First-principles data

[mBEEF] sodium bismuth disulfide (NaBiS₂) [R3m], ordered R3m structure with 55% unlike-atom pairs (remark: doubtful: it includes the strain energy of another functional's geometry): total energy with respect to the R3m configuration with 40% unlike-atom pairs = 17.25 meV/atom
[HSE06] Ni₂Co₄WMo [Cmmm], (010) biaxial strain, ε = +1.2%: V/N = 11.3 Å³/atom
[r²SCAN] Al₃InAs₃P [Amm2]: V/N = 23.5 Å³/atom
[r²SCAN] Ag4In3Sn3 [P2/c], on the lattice of Ni4In3Sn3: N(E) within ~0.4 eV of E_F = 0.280 states/eV per atom
[GW (G₀W₀@r2SCAN)] MgPbSe₂ [Amm2], in the PbCdSe₂ lattice: theoretical bandgap energy = 1.35 eV
[HSE06] Pt₃TcO₆ [Cmmm], (010) biaxial strain, ε = -3%: V/N = 10.8 Å³/atom
[GLLB-SC] AlGa₅B₂N₈ [P3m1], at 3 gigapascals: theoretical direct band gap = 4.131 eV
[MACE-MPA-0 (machine-learned potential)] HgCu₂SiS₃Se [Cm]: incompressibility = 65 GPa
[PBEsol] SnCo₂Ni₅ [I4/mmm]: length of lattice vector a = 3.579 Å, cell length c = 14.29 Å, ρ = 9.616 g cm⁻³, mean nearest-neighbor separation = 2.450 Å, shortest Sn nearest-neighbour distance = 2.531 Å, maximum distance from Sn to its first-shell neighbors = 2.627 Å
[r²SCAN] Ag₈Au [I4/mmm], under biaxial strain of +1.5% in the (001) plane, other dimensions fixed: mean nearest-neighbor separation = 2.923 Å, shortest Ag nearest-neighbour distance = 2.922 Å, maximum distance from Ag to its first-shell neighbors = 2.957 Å
[WC] Sn₂NbS₂Se₄ [P3m1], (0001) biaxial strain, ε = +1.2%: N(E) within ~0.2 eV of E_F = 0.593 states/eV per atom
[GW (G₀W₀@PBEsol)] vacancy-ordered double perovskite rubidium hexachlorotellurate(IV): theoretical direct band gap = 4.355 eV
[r²SCAN] AgNaZn3O4 [Cm]: V/N = 12.8 Å³/atom
[PET-MAD-S 1.6 (machine-learned potential)] Mo₁₄NbTi [Cmmm], -1.5% strain applied along the [001] axis: energy relative to the unstrained structure = 2.517 meV/atom, axial stress under uniaxial loading (tensile positive) = -3.334 GPa
[PBEsol] Co₄HfGe₆ [I4̄2m]: heat of formation = -0.36 eV atom⁻¹
[N12] CClN [I4mm] (remark: doubtful): harmonic average of the effective mass of holes over crystal directions = 2.006 m0